When a neutral Al vacancy defect (Vac(Al)) (next to 3 Co and 3 Cu) in Hf2CoCu3Al2 (P3m1) (supercell size: 32 atoms, reference: pure elements) is calculated with r2SCAN+rVV10, the formation energy E_f is 3.61 eV.
When a neutral Y interstitial in Y5InSe4 (I4/m) (30-atom cell, from the pure elements) is calculated with r²SCAN, the formation energy E_f is 4.81 eV.
We ran LDA on a neutral S interstitial (S(i)) in H8CdC4N6S4 (P-1) (supercell size: 46 atoms, reference: pure elements) (remark: doubtful: it includes the strain energy of another functional's geometry) and found that its formation energy E_f is 0.68 eV.
When a neutral Zn-on-Sn antisite defect (Zn(Sn)) in PtCuZn3Sn2 (P63/mmc) (supercell size: 42 atoms, reference: pure elements) is calculated with r²SCAN (remark: doubtful), the formation energy E_f is -0.19 eV.
We ran GGA-PBEsol on a neutral C vacancy defect (Vac(C)) (next to 1 Hf, 3 W and 2 Zr) in HfZrW2C4 (C2/m) (supercell size: 32 atoms, reference: pure elements) (remark: doubtful: it relaxed to a cell whose proportions differ from the given one's by over 8%) and found that its formation energy E_f is 0.29 eV.
We ran LDA on a neutral Mn vacancy in a sheet of MnS2 (36-atom cell, Mn-rich) (remark: doubtful: it includes the strain energy of another functional's geometry) and found that its formation energy E_f is 4.23 eV.
We ran HSE06+D3(BJ) on a neutral Li-on-Te antisite in Li3HTeO4 (P21/m) (36-atom cell, from the pure elements) (remark: doubtful: it includes the strain energy of another functional's geometry) and found that its formation energy E_f is 5.55 eV.
We ran r2SCAN+D3(BJ)-ATM on neutral C in an interstitial position (C(i)) in W5Mo7 (P2/m) (24-atom supercell, W-rich conditions) and found that its formation energy E_f is 1.66 eV.
We ran HSE on a neutral C vacancy defect (Vac(C)) (next to 1 Ti and 5 Zr) in Zr2TiC2 (C2/m) (supercell size: 30 atoms, reference: pure elements) (remark: doubtful: it includes the strain energy of another functional's geometry) and found that its formation energy E_f is 2.40 eV.
We ran r²SCAN on a neutral Ca-on-Ba antisite defect (Ca(Ba)) in BaCaAu2As2 (P-3m1) (supercell size: 24 atoms, reference: pure elements) and found that its formation energy E_f is 0.63 eV.
When a neutral Nb vacancy defect (Vac(Nb)) in Ta2NbN3 (P63/mmc) (supercell size: 48 atoms, reference: pure elements) is calculated with PET-OMat-S (machine-learned potential), the formation energy E_f is 2.07 eV.
We ran PET-OMat-S (machine-learned potential) on neutral C in an interstitial position (C(i)) in hexagonal vanadium diboride (24-atom supercell, B-rich conditions) and found that its formation energy E_f is 5.92 eV.
We ran LDA on a neutral La-on-In antisite (12-fold site) in LaCoIn5 (P4/mmm) (28-atom cell, from the pure elements) (remark: doubtful: it includes the strain energy of another functional's geometry) and found that its formation energy E_f is 0.88 eV.
We ran rVV10 on a neutral Te vacancy defect (Vac(Te)) (site 1 of 2) in Sb4Te2Se (C2/m) (supercell size: 42 atoms, reference: pure elements) and found that its formation energy E_f is 1.60 eV.
When a neutral W vacancy in K3WS4 (I-43m) (32-atom cell, from the pure elements) is calculated with r²SCAN, the formation energy E_f is 4.53 eV.
When a neutral Sb vacancy in GeBi2Sb2Te7 (P-3m1) (36-atom cell, from the pure elements) is calculated with PET-OMat-S (machine-learned potential) (remark: doubtful: it includes the strain energy of another functional's geometry), the formation energy E_f is 1.11 eV.
We ran HSE on a neutral P vacancy defect (Vac(P)) (site 5 of 5) in Ga8P5As3 (R3m) (supercell size: 48 atoms, reference: pure elements) (remark: doubtful: it includes the strain energy of another functional's geometry) and found that its formation energy E_f is 3.88 eV.
When a neutral Sc-on-Ga antisite defect (Sc(Ga)) (site 1 of 3) in Sc4Ga3Ge (Pmm2) (supercell size: 32 atoms, reference: pure elements) is calculated with GGA-PBEsol, the formation energy E_f is 2.32 eV.
When a neutral Se vacancy (site 1 of 3) in Ga8Se3S5 (P1) (32-atom cell, from the pure elements) is calculated with r2SCAN+D3(BJ)-ATM (remark: doubtful: it includes the strain energy of another functional's geometry), the formation energy E_f is 2.93 eV.
We ran r²SCAN on a neutral Al-on-Ni antisite defect (Al(Ni)) in ScNi2Al3 (P63/mmc) (supercell size: 48 atoms, reference: pure elements) and found that its formation energy E_f is 1.16 eV.
We ran MACE-MPA-0 (machine-learned potential) on a neutral N interstitial in MnPdNi4 (F-43m) (24-atom cell, from the pure elements) and found that its formation energy E_f is 0.79 eV.
When a neutral Sc vacancy defect (Vac(Sc)) (site 3 of 3) in Sc6InAlN8 (P-42m) (supercell size: 32 atoms, reference: pure elements) is calculated with GGA-PBEsol, the formation energy E_f is 10.67 eV.
We ran BEEF-vdW on a neutral Se vacancy defect (Vac(Se)) (site 3 of 3) in Pb3SnSe4 (Pmn21) (supercell size: 32 atoms, reference: pure elements) (remark: doubtful: it includes the strain energy of another functional's geometry) and found that its formation energy E_f is 2.19 eV.
We ran HSE on neutral H in an interstitial position (H(i)) in SrPdF6 (R-3) (supercell size: 32 atoms, reference: pure elements) (remark: doubtful: it includes the strain energy of another functional's geometry) and found that its formation energy E_f is -1.17 eV.